Within DFT (LDA), polar orthorhombic (Pca21) Hf0.5Zr0.5O2 with Sr on 6.25% of the cation sites and compensating vacancies on 3.12% of the O sites ((111) film at -2% biaxial strain, one quasi-random Hf15Zr15Sr2O62 cell) (remark: not checked against measurements) is found to have a lattice constant a of 5.176 Å, a lattice constant b of 4.984 Å and a lattice constant c of 5.044 Å.
Rh at the Ga position in gallium(III) nitride (total spin moment of 1 μB in the +1 charge state and 2 μB in the 0 charge state) was studied in DFT-HSE06 (remark: from an extrapolated curve; such barriers missed their lab check, and real ones can be far lower), where its classical capture barrier from the configuration-coordinate curves (electron capture at charge +1) equals 0.54 eV and its classical capture barrier from the configuration-coordinate curves (hole capture at charge 0) equals 0.33 eV.
an isolated neutral Ca–Xe atom pair (lowest-lying electronic state obtained) was studied in scalar-relativistic r2SCAN, where its highest occupied orbital energy (3.25 Å apart) equals -3.36 eV, its highest occupied orbital energy (3.5 Å apart) equals -3.48 eV, its highest occupied orbital energy (3.75 Å apart) equals -3.58 eV, its highest occupied orbital energy (4 Å apart) equals -3.66 eV and its highest occupied orbital energy (4.4 Å apart) equals -3.75 eV.
Within DFT-r2SCAN, an O atom (bonded to 1 In, 1 Ga and 1 Zn; 3.99 Å from the defect) at interstitial H (charge +1; as a hydroxyl; nearest metals Ga at 2.4 Å, Ga at 2.6 Å, Zn at 2.7 Å, Zn at 2.9 Å and In at 3.2 Å) in reduced-density amorphous InGaZnO4 (ρ = 4.75 g cm⁻³) (remark: not checked against measurements; a learned potential made the glass; without the cell's charged background, about 0.2 eV higher per unit of positive charge; with the core hole its sign may differ) is found to have an initial-state O 1s binding-energy shift (relative to its element's mean in the defect-free film) of 0.44 eV and an initial-state O 1s binding-energy shift (relative to the same atom without the defect) of 0.02 eV.